DFT results

crystal & space group & functional & result \\
\hline
triclinic C$_{20}$H$_{22}$N$_{2}$NiO$_{10}$S$_{2}$ & P$\bar{1}$, triclinic & r²SCAN+rVV10 & average volume of nitrogen atoms by Bader partitioning 12.1 Å3; average volume of hydrogen atoms by Bader partitioning 4.7 Å3; average volume of nickel atoms by Bader partitioning 8.9 Å3; average volume of carbon atoms by Bader partitioning 10.4 Å3; average volume of oxygen atoms by Bader partitioning 17.6 Å3; average volume of sulfur atoms by Bader partitioning 5.1 Å3 \\
orthorhombic InNb$_{12}$Sb$_{3}$ & Pmmm, orthorhombic & r²SCAN & average volume of niobium atoms by Bader partitioning 17.1 Å3; average volume of indium atoms by Bader partitioning 20.7 Å3; average volume of antimony atoms by Bader partitioning 23.3 Å3 \\
tetragonal Zn$_{4}$PtPd$_{5}$ & P4/mmm, tetragonal & r²SCAN & average volume of palladium atoms by Bader partitioning 16.0 Å3; average volume of platinum atoms by Bader partitioning 17.3 Å3; average volume of zinc atoms by Bader partitioning 11.0 Å3 \\
tetragonal Cu$_{2}$YbNaF$_{8}$ & I422, tetragonal & r²SCAN+U & average volume of sodium atoms by Bader partitioning 7.8 Å3; average volume of ytterbium atoms by Bader partitioning 11.4 Å3; average volume of copper atoms by Bader partitioning 9.9 Å3; average volume of fluorine atoms by Bader partitioning 13.1 Å3 \\
orthorhombic BaVO$_{5}$SeF & Pbca, orthorhombic & r²SCAN & average volume of barium atoms by Bader partitioning 24.0 Å3; average volume of vanadium atoms by Bader partitioning 6.6 Å3; average volume of selenium atoms by Bader partitioning 16.2 Å3; average volume of oxygen atoms by Bader partitioning 15.3 Å3; average volume of fluorine atoms by Bader partitioning 13.7 Å3 \\
orthorhombic AuPdRhHf & Pmmm, orthorhombic & r²SCAN & average volume of hafnium atoms by Bader partitioning 12.2 Å3; average volume of rhodium atoms by Bader partitioning 17.0 Å3; average volume of palladium atoms by Bader partitioning 16.3 Å3; average volume of gold atoms by Bader partitioning 18.7 Å3 \\
monoclinic NiCaSi & P2$_{1}$/c, monoclinic & r²SCAN & average volume of calcium atoms by Bader partitioning 13.9 Å3; average volume of nickel atoms by Bader partitioning 19.1 Å3; average volume of silicon atoms by Bader partitioning 22.6 Å3 \\
LaMnAs2 & I4/mmm & r²SCAN & average volume of lanthanum atoms by Bader partitioning 22.1 Å3; average volume of manganese atoms by Bader partitioning 13.9 Å3; average volume of arsenic atoms by Bader partitioning 26.6 Å3 \\
hexagonal Pb$_{7}$Br$_{2}$F$_{12}$ & P$\bar{6}$, hexagonal & r²SCAN & average volume of lead atoms by Bader partitioning 20.5 Å3; average volume of bromine atoms by Bader partitioning 31.6 Å3; average volume of fluorine atoms by Bader partitioning 13.8 Å3 \\
monoclinic Ga$_{3}$Mn$_{4}$Nb$_{2}$C$_{3}$ & C2/c, monoclinic & r²SCAN & average volume of niobium atoms by Bader partitioning 13.3 Å3; average volume of manganese atoms by Bader partitioning 10.1 Å3; average volume of gallium atoms by Bader partitioning 16.9 Å3; average volume of carbon atoms by Bader partitioning 10.4 Å3 \\
Ba5Al5P & P-6m2 & r²SCAN & average volume of barium atoms by Bader partitioning 30.4 Å3; average volume of aluminum atoms by Bader partitioning 27.2 Å3; average volume of phosphorus atoms by Bader partitioning 49.2 Å3 \\
monoclinic ScAgKTe$_{3}$ & P2$_{1}$/m, monoclinic & r²SCAN+rVV10 & average volume of potassium atoms by Bader partitioning 22.1 Å3; average volume of silver atoms by Bader partitioning 21.1 Å3; average volume of scandium atoms by Bader partitioning 11.7 Å3; average volume of tellurium atoms by Bader partitioning 43.4 Å3 \\